[DFT (r2SCAN)] Cs2HfCl4Br2 (C2/m, monoclinic), (100) facet, 19.1 Å film: CBM depth below vacuum = 2.19 eV
[PET-OMat-S (machine-learned potential)] CsRbK2Cl4 (P2/m), neutral Cs vacancy, 32-atom cell, from the pure elements: defect formation enthalpy ΔH_f = 3.17 eV
[mBEEF] Ti2Cr2C3 (C2/m) (remark: doubtful: the cells may be in different spin or electronic states, so their differences needn't come from the stated change): electronic density of states near the Fermi level (within about 0.2 eV) = 0.647 states/eV per atom
[vdW-DF3-opt1] BaBePH (P3m1, trigonal), (11-20) facet, 6.0 Å film: calculated direct band gap = 1.380 eV
[PET-OMat-S (machine-learned potential)] titanium nickel gallium nitride Ti4NiGaN2 (P-6m2, hexagonal): elastic modulus C44 = 76.99 GPa, Poisson's ratio (Voigt–Reuss–Hill average) = 0.280, polycrystalline longitudinal elastic wave velocity v_l = 6.876 km s⁻¹, isotropic aggregate V_S = 3.804 km s⁻¹, Θ_D (elastic) = 543.3 K
[PET-OMat-S (machine-learned potential)] CaPd4In2Sn (R-3m): heat of formation = -0.58 eV/atom
[DFT (r2SCAN)] InAl2B2As5 (R3m, rhombohedral), (11-20) facet, 3.8 Å film: ionisation energy = 5.65 eV
[BEEF-vdW] Mo3VSeTe7 (P3m1, trigonal), tellurium-site sulfur (site 6 of 7), 1 in 21: total magnetization of the cell = 2.945 μ_B, maximum local spin moment = 1.020 μ_B